Simulation summary

monoclinic Ag2HgSnS3Se (space group Cm), -2% uniaxial deformation along [010] by HSE06 → computed VBM–CBM gap 0.87 eV